Computed values

At the r²SCAN+rVV10 level, La4N2Te3 [Pnma] shows a number of electrons in occupied 5d states per La atom of 1.7, a barycentre of the filled part of the La 5d band referenced to the valence band edge Ev of -2.73 eV, a number of electrons in occupied 4f states per La atom of 0.2, a barycentre of the filled part of the La 4f band referenced to the valence band edge Ev of -1.81 eV, a number of electrons in occupied 2p states per N atom of 3.8 and a barycentre of the filled part of the N 2p band referenced to the valence band edge Ev of -2.15 eV.
At the r2SCAN level, K3Sn(HF2)F6 [C2/c] shows a number of electrons in occupied 1s states per H atom of 0.3, a barycentre of the filled part of the H 1s band referenced to the valence band edge Ev of -4.50 eV, a number of electrons in occupied 2p states per F atom of 5.7 and a barycentre of the filled part of the F 2p band referenced to the valence band edge Ev of -1.12 eV.
According to r2SCAN, LaZn2P2 [P-3m1, trigonal] has a number of electrons in occupied 3p states per P atom of 4.3 and a centroid of the occupied P 3p PDOS (EF = 0) of -3.96 eV.
At the r²SCAN+rVV10 level, C13H11ClF3NO2 [P-1, triclinic] shows a number of electrons in occupied 2p states per N atom of 3.5, a barycentre of the filled part of the N 2p band referenced to the valence band edge Ev of -5.75 eV, a number of electrons in occupied 3p states per Cl atom of 5.0, a barycentre of the filled part of the Cl 3p band referenced to the valence band edge Ev of -3.07 eV, a number of electrons in occupied 2p states per F atom of 5.1 and a barycentre of the filled part of the F 2p band referenced to the valence band edge Ev of -6.01 eV.
According to r2SCAN, Y2Ni4GeSi3 [P-4m2, tetragonal] has a number of electrons in occupied 4p states per Ge atom of 3.0, a centroid of the occupied Ge 4p PDOS (EF = 0) of -4.12 eV, a number of electrons in occupied 3p states per Si atom of 3.1 and a centroid of the occupied Si 3p PDOS (EF = 0) of -3.57 eV.
At the r2SCAN level, Pd6PtAu [C2/m, monoclinic] shows a number of electrons in occupied 4d states per Pd atom of 9.3, a centroid of the occupied Pd 4d PDOS (EF = 0) of -2.50 eV, a number of electrons in occupied 5d states per Pt atom of 8.9, a centroid of the occupied Pt 5d PDOS (EF = 0) of -2.96 eV, a number of electrons in occupied 5d states per Au atom of 9.7 and a centroid of the occupied Au 5d PDOS (EF = 0) of -4.05 eV.
At the r2SCAN level, Ag2ZnBi [P4/mmm, tetragonal] shows a number of electrons in occupied 6p states per Bi atom of 3.4 and a centroid of the occupied Bi 6p PDOS (EF = 0) of -3.27 eV.
According to r2SCAN, Sc3Ag [Imma, orthorhombic] has a number of electrons in occupied 3d states per Sc atom of 1.9, a centroid of the occupied Sc 3d PDOS (EF = 0) of -1.07 eV, a number of electrons in occupied 4d states per Ag atom of 9.7 and a centroid of the occupied Ag 4d PDOS (EF = 0) of -5.29 eV.
At the r2SCAN level, Ca2SnRuO6 [P21/c] shows a number of electrons in occupied 5s states per Sn atom of 0.6, a barycentre of the filled part of the Sn 5s band referenced to the valence band edge Ev of -8.29 eV, a number of electrons in occupied 5p states per Sn atom of 0.9, a barycentre of the filled part of the Sn 5p band referenced to the valence band edge Ev of -5.76 eV, a number of electrons in occupied 4d states per Ru atom of 5.9 and a barycentre of the filled part of the Ru 4d band referenced to the valence band edge Ev of -3.77 eV.
At the r2SCAN level, Ti2Nb4In3C3 [C2/c, monoclinic] shows a number of electrons in occupied 3d states per Ti atom of 2.8, a centroid of the occupied Ti 3d PDOS (EF = 0) of -2.46 eV, a number of electrons in occupied 4d states per Nb atom of 4.1, a centroid of the occupied Nb 4d PDOS (EF = 0) of -3.13 eV, a number of electrons in occupied 5s states per In atom of 1.1 and a centroid of the occupied In 5s PDOS (EF = 0) of -5.90 eV.
At the r2SCAN level, Ag5Ga3 [Pmm2, orthorhombic] shows a number of electrons in occupied 4d states per Ag atom of 9.8, a centroid of the occupied Ag 4d PDOS (EF = 0) of -5.12 eV, a number of electrons in occupied 4s states per Ga atom of 1.3, a centroid of the occupied Ga 4s PDOS (EF = 0) of -6.04 eV, a number of electrons in occupied 4p states per Ga atom of 2.2 and a centroid of the occupied Ga 4p PDOS (EF = 0) of -4.14 eV.
At the r2SCAN level, Pd2AuGa [P4/mmm, tetragonal] shows a number of electrons in occupied 4d states per Pd atom of 9.3, a centroid of the occupied Pd 4d PDOS (EF = 0) of -2.74 eV, a number of electrons in occupied 5d states per Au atom of 9.6, a centroid of the occupied Au 5d PDOS (EF = 0) of -4.62 eV, a number of electrons in occupied 4s states per Ga atom of 1.3 and a centroid of the occupied Ga 4s PDOS (EF = 0) of -6.29 eV.
At the r2SCAN level, NiRh2Sn4 [C2/m, monoclinic] shows a number of electrons in occupied 5p states per Sn atom of 2.5 and a centroid of the occupied Sn 5p PDOS (EF = 0) of -3.18 eV.
According to r2SCAN, Mn3CoNi12 [P4/mmm, tetragonal] has a number of electrons in occupied 3d states per Mn atom of 5.7, a centroid of the occupied Mn 3d PDOS (EF = 0) of -2.60 eV, a number of electrons in occupied 3d states per Co atom of 7.7, a centroid of the occupied Co 3d PDOS (EF = 0) of -3.26 eV, a number of electrons in occupied 3d states per Ni atom of 8.8 and a centroid of the occupied Ni 3d PDOS (EF = 0) of -2.28 eV.
According to r²SCAN+rVV10, SrLa4Bi5 [Immm, orthorhombic] has a number of electrons in occupied 5d states per La atom of 2.0, a number of electrons in occupied 4f states per La atom of 0.1, a centroid of the occupied La 4f PDOS (EF = 0) of -0.68 eV, a number of electrons in occupied 6s states per Bi atom of 1.7, a centroid of the occupied Bi 6s PDOS (EF = 0) of -9.74 eV and a number of electrons in occupied 6p states per Bi atom of 3.9.
At the r2SCAN level, Ti4Sn2C [I4/mmm] shows a number of electrons in occupied 2p states per C atom of 3.4 and a centroid of the occupied C 2p PDOS (EF = 0) of -3.93 eV.
According to r²SCAN+U, Tl2Cu(SeO4)2·6H2O Tutton's salt has a number of electrons in occupied 1s states per H atom of 0.4, a barycentre of the filled part of the H 1s band referenced to the valence band edge Ev of -7.16 eV, a number of electrons in occupied 4p states per Se atom of 1.4, a barycentre of the filled part of the Se 4p band referenced to the valence band edge Ev of -5.50 eV, a number of electrons in occupied 2p states per O atom of 4.9 and a barycentre of the filled part of the O 2p band referenced to the valence band edge Ev of -3.21 eV.
At the r2SCAN level, VPtGa [Cmmm, orthorhombic] shows a number of electrons in occupied 4p states per Ga atom of 2.4 and a centroid of the occupied Ga 4p PDOS (EF = 0) of -4.16 eV.
According to r2SCAN, Ba2Mg3Zn6 [Cmmm] has a number of electrons in occupied 5p states per Ba atom of 6.0, a centroid of the occupied Ba 5p PDOS (EF = 0) of -13.81 eV, a number of electrons in occupied 3d states per Zn atom of 10 and a centroid of the occupied Zn 3d PDOS (EF = 0) of -7.37 eV.
At the r²SCAN+U level, Ba2Cu3F10 [C2/m] shows a number of electrons in occupied 5p states per Ba atom of 6.0, a barycentre of the filled part of the Ba 5p band referenced to the valence band edge Ev of -10.09 eV, a number of electrons in occupied 3d states per Cu atom of 9.1, a barycentre of the filled part of the Cu 3d band referenced to the valence band edge Ev of -3.24 eV, a number of electrons in occupied 2p states per F atom of 5.8 and a barycentre of the filled part of the F 2p band referenced to the valence band edge Ev of -3.09 eV.
At the r2SCAN level, Ir2Cu3Zn3 [Pmmm, orthorhombic] shows a number of electrons in occupied 5d states per Ir atom of 8.5, a centroid of the occupied Ir 5d PDOS (EF = 0) of -2.86 eV, a number of electrons in occupied 3d states per Cu atom of 9.8, a centroid of the occupied Cu 3d PDOS (EF = 0) of -3.10 eV, a number of electrons in occupied 3d states per Zn atom of 10 and a centroid of the occupied Zn 3d PDOS (EF = 0) of -7.52 eV.
According to r2SCAN, BaMgAg2Ga [Imm2] has a number of electrons in occupied 5p states per Ba atom of 6.0, a centroid of the occupied Ba 5p PDOS (EF = 0) of -13.85 eV, a number of electrons in occupied 4d states per Ag atom of 9.9, a centroid of the occupied Ag 4d PDOS (EF = 0) of -5.03 eV, a number of electrons in occupied 4s states per Ga atom of 1.6 and a centroid of the occupied Ga 4s PDOS (EF = 0) of -6.09 eV.
According to r²SCAN+rVV10, Rb3AcBi2Se6 [C2/m, monoclinic] has a number of electrons in occupied 4p states per Rb atom of 6.0, a barycentre of the filled part of the Rb 4p band referenced to the valence band edge Ev of -10.32 eV, a number of electrons in occupied 6s states per Bi atom of 2.0, a barycentre of the filled part of the Bi 6s band referenced to the valence band edge Ev of -9.53 eV, a number of electrons in occupied 6p states per Bi atom of 2.2 and a number of electrons in occupied 6d states per Ac atom of 1.8.
According to r²SCAN+rVV10, C6H3N3O2S [P2_1/c, monoclinic] has a number of electrons in occupied 2p states per N atom of 3.0, a barycentre of the filled part of the N 2p band referenced to the valence band edge Ev of -4.21 eV, a number of electrons in occupied 3p states per S atom of 3.1 and a barycentre of the filled part of the S 3p band referenced to the valence band edge Ev of -3.65 eV.
At the r2SCAN level, Y3Pd2Ga3Ge [P-62m, hexagonal] shows a number of electrons in occupied 4d states per Y atom of 2.0, a centroid of the occupied Y 4d PDOS (EF = 0) of -2.79 eV, a number of electrons in occupied 4d states per Pd atom of 9.2, a centroid of the occupied Pd 4d PDOS (EF = 0) of -3.72 eV, a number of electrons in occupied 4s states per Ga atom of 1.2 and a centroid of the occupied Ga 4s PDOS (EF = 0) of -6.41 eV.
At the r2SCAN level, Mg2PdAu [P4/mmm, tetragonal] shows a number of electrons in occupied 4d states per Pd atom of 9.7, a centroid of the occupied Pd 4d PDOS (EF = 0) of -3.02 eV, a number of electrons in occupied 5d states per Au atom of 9.8 and a centroid of the occupied Au 5d PDOS (EF = 0) of -5.24 eV.
According to r2SCAN, ThCu5In [Pnma, orthorhombic] has a number of electrons in occupied 6d states per Th atom of 3.2, a centroid of the occupied Th 6d PDOS (EF = 0) of -2.92 eV, a number of electrons in occupied 5f states per Th atom of 0.6, a centroid of the occupied Th 5f PDOS (EF = 0) of -1.91 eV, a number of electrons in occupied 3d states per Cu atom of 9.7 and a centroid of the occupied Cu 3d PDOS (EF = 0) of -3.17 eV.
At the r²SCAN+rVV10 level, C14H11NO [P-1] shows a number of electrons in occupied 2p states per N atom of 3.7 and a barycentre of the filled part of the N 2p band referenced to the valence band edge Ev of -5.87 eV.
According to r2SCAN, Zr4Ag3Au [P4mm] has a number of electrons in occupied 4d states per Zr atom of 3.1, a centroid of the occupied Zr 4d PDOS (EF = 0) of -1.67 eV, a number of electrons in occupied 4d states per Ag atom of 9.7, a centroid of the occupied Ag 4d PDOS (EF = 0) of -5.39 eV, a number of electrons in occupied 5d states per Au atom of 9.6 and a centroid of the occupied Au 5d PDOS (EF = 0) of -5.17 eV.
According to r²SCAN+rVV10, K2DyHoSe4 [P2/m, monoclinic] has a number of electrons in occupied 3p states per K atom of 6.0, a barycentre of the filled part of the K 3p band referenced to the valence band edge Ev of -13.19 eV, a number of electrons in occupied 5d states per Dy atom of 1.8, a number of electrons in occupied 5d states per Ho atom of 1.8, a number of electrons in occupied 4p states per Se atom of 4.9 and a barycentre of the filled part of the Se 4p band referenced to the valence band edge Ev of -1.62 eV.
At the r2SCAN level, Ba3Mg2Au4Zn2 [P-3m1] shows a number of electrons in occupied 5p states per Ba atom of 6.0, a centroid of the occupied Ba 5p PDOS (EF = 0) of -14.01 eV, a number of electrons in occupied 5d states per Au atom of 9.8, a centroid of the occupied Au 5d PDOS (EF = 0) of -4.79 eV, a number of electrons in occupied 3d states per Zn atom of 10 and a centroid of the occupied Zn 3d PDOS (EF = 0) of -7.57 eV.
At the r²SCAN+rVV10 level, Y2MgBi [P4/mmm, tetragonal] shows a number of electrons in occupied 4d states per Y atom of 2.3, a centroid of the occupied Y 4d PDOS (EF = 0) of -1.68 eV, a number of electrons in occupied 6s states per Bi atom of 1.6, a centroid of the occupied Bi 6s PDOS (EF = 0) of -11.28 eV, a number of electrons in occupied 6p states per Bi atom of 3.9 and a centroid of the occupied Bi 6p PDOS (EF = 0) of -2.88 eV.